DFT results

| compound | symmetry | theory | bare conduction-electron plasma energy E$_p$ [eV] | lowest of the three principal unscreened plasma energies [eV] | lowest plasmon frequency [eV] | −Re(ε)/Im(ε) at a wavelength of 633 nm | percentage of solar radiation absorbed by an opaque slab [%] | daylight transmission at 10 nm thickness [%] |
|---|---|---|---|---|---|---|---|---|
| orthorhombic NbMo$_2$B$_4$ | Immm | r²SCAN | 6.06 | 5.55 | 23.96 | 0.72 | 32 | 24 |
| monoclinic Mg$_6$Ga$_5$ | C2/m | r²SCAN | 5.94 | 5.29 | 12.68 | 0.91 | 20 | 13 |